We ran GGA-PBE on a neutral Si-on-Ti antisite defect (Si_Ti) (site 2 of 3) in Ti3NbSi4 [Pmmm] (32-atom supercell, referenced to the pure elements) (remark: doubtful: it includes the strain energy of another functional's geometry) and found that its ΔEf is 1.31 eV.
When a (11-20) film of MgSnCTe (about 8 Å thick (on the ordered crystal's own axes), with Se for the outermost Te) is calculated with HSE06, the valence band maximum below the vacuum level is 4.84 eV.
When a sheet of In6Te5S is calculated with HSEsol (remark: doubtful), the EA is 3.77 eV.
When a two-dimensional crystal of ordered ZrS0.5Se1.5 [Cm] (layer count 3) is calculated with PBE0@PBE, the valence band maximum below the vacuum level is 6.53 eV.